Simulation summary

Mn2Ga3 in P4/m (spins ferromagnetic) was studied in MGGAC, where its density of states N(E) averaged over approximately EF ± 0.4 eV equals 0.399 states/eV per atom, its spin polarization near the Fermi level equals -20.57 % and its largest local magnetic moment (spin contribution) equals 3.227 Bohr magnetons.
Within EAM (force field), AgMoPd₄ in #47 (-1.2% isotropic strain within the (010) plane) is found to have a strain energy Es of 1.682 meV per atom and an average in-plane normal stress (+ tensile, − compressive) of -1.458 GPa.
PtRh₂Sc₃ in #123 (-2% isotropic strain within the (001) plane) was studied in HSE06 (remark: doubtful: the k-mesh, or the interpolation on it, may be too coarse), where its V/N equals 16 Å3/atom.
Within HSE06, MgCN2 in R-3m (-1% uniaxial strain along [0001]) is found to have a V/N of 11 Å3/atom.
AgBi₄Cu₂ in #166 (under 3 GPa pressure) was studied in r²SCAN+SOC, where its density of states N(E) averaged over approximately EF ± 0.2 eV equals 0.426 states/eV per atom.
CoMoPt₂ in #25 (up-up-down-down spin configuration) was studied in HSE06 (remark: doubtful), where its energy relative to the state initialized with parallel spins equals 5.628 meV per Co atom.
Within PBEsol, Al₄As₇B₃ in #160 (in the unit cell of Ga₄B₃As₇) is found to have a calculated energy band gap of 0.5 eV.
Sc3Pt2Ga in Immm (+1% biaxial strain in the (010) plane) was studied in r2SCAN, where its largest Ga–ligand distance in the first coordination shell equals 3.588 Å and its out-of-plane strain normal to (010) equals -1.123 %.
Within r2SCAN, F₆KSb in #225 (uniaxially strained by +0.5% along [001]) is found to have an electron effective mass m* of 1.07 mₑ.
Ge₂NiSr in #63 (-1.2% isotropic strain within the (010) plane) was studied in r2SCAN, where its calculated energy band gap equals 0.0 eV.
MoWCoNi2Si4 in C2 (at 12 GPa) was studied in r2SCAN, where its V/N equals 13 Å3/atom.
Within PET-OMat-S (machine-learned potential), CSi₈Sn in #160 (uniaxial ε_[112̄0] = -2.4%, ε⊥ = 0) is found to have a strain energy Es of 4.804 meV per atom and a uniaxial tensile stress (negative in compression) of -3.276 GPa.
Within HSE06, Li₂MgS₄Si in #121 is found to have a calculated minimum direct energy gap of 4.567 eV and a directionally averaged hole effective mass (harmonic mean) of 1.361 mₑ.
CdGeLi₂Te₄ in #121 was studied in PET-OMat-S (machine-learned potential), where its elastic constant C44 equals 14.98 GPa, its Poisson's ratio (Voigt–Reuss–Hill average) equals 0.304, its vL (polycrystal) equals 3.014 km s⁻¹, its shear sound speed (polycrystalline) equals 1.600 km s⁻¹ and its Debye temperature derived from elastic moduli equals 167.8 K.
Within rev-vdW-DF2, HfSeTe in #5 (remark: doubtful: it relaxed to a cell whose proportions differ from the given one's by over 8%) is found to have a density of states N(E) averaged over approximately EF ± 0.2 eV of 0.187 states/eV per atom.
Within HSE06, AlHf₃ in #223 is found to have a Poisson's ratio (Voigt–Reuss–Hill average) of 0.266, a vL (polycrystal) of 4.070 km s⁻¹, a shear sound speed (polycrystalline) of 2.297 km s⁻¹ and a Debye temperature derived from elastic moduli of 276.4 K.
Within HSE06, BaCaS₄Sr₂ in #65 (-1% isotropic strain within the (001) plane) is found to have a calculated energy band gap of 3.2 eV.
FeGeRh₂ in #139 (parallel spins) was studied in LDA, where its V/N equals 13 Å3/atom.
Within r2SCAN, FeO₃Pt in #65 is found to have a heat of formation of -0.9 eV per atom.
Within r2SCAN, Be₃Cd₄S₆Se in #160 is found to have an electron effective mass m* of 0.26 mₑ.
B₂Ga₂N₃P in #160 was studied in rev-vdW-DF2, where its V/N equals 10 Å3/atom.
Within r2SCAN, Si5Ge3Sn2 in Cm (+0.75% uniaxial strain along [001]) is found to have a largest Sn–ligand distance in the first coordination shell of 2.638 Å and a mean ε_trans of -0.121 %.
Within HSE06, AlMgPt₂ in #123 (uniaxially strained by +0.5% along [001]) is found to have a density of states N(E) averaged over approximately EF ± 0.2 eV of 0.210 states/eV per atom and a Fermi velocity averaged over the Fermi surface of 9.751 10⁵ m/s.
CaCu4Sb12 in Im-3 was studied in r2SCAN (remark: doubtful: it includes the strain energy of another functional's geometry), where its heat of formation equals 0.0 eV per atom.
Within LDA, CoPt₃ in #129 is found to have a calculated energy band gap of 0.0 eV.
Within LDA (VWN), Fe₅Hf₄Nb in #123 (treated as non-magnetic) is found to have a density of states N(E) averaged over approximately EF ± 0.4 eV of 0.828 states/eV per atom.
Within PBEsol, Bi₆O₈S in #148 is found to have an electron effective mass m* of 0.40 mₑ.
GeMnSe₄ in #12 (in the unit cell of MnGeS₄) was studied in HSE06, where its calculated energy band gap equals 0.0 eV.
Within HSE06, tetragonal MoO₂ (+0.75% isotropic strain within the (110) plane) is found to have a density of states N(E) averaged over approximately EF ± 0.2 eV of 0.081 states/eV per atom, a spin polarization near the Fermi level of 100 % and a largest local magnetic moment (spin contribution) of 1.407 Bohr magnetons.
Within r2SCAN, C₂Ge₂Ta₃Ti in #156 is found to have a bulk modulus of 205 GPa.
Within LDA, Cu₇V in #225 (remark: doubtful: it includes the strain energy of another functional's geometry) is found to have a heat of formation of 0.2 eV per atom.
Ga₃Zn in #123 (uniaxially strained by +0.5% along [110]) was studied in MACE-MPA-0 (machine-learned potential) (remark: doubtful: it relaxed to a cell whose proportions differ from the given one's by over 8%), where its V/N equals 18 Å3/atom.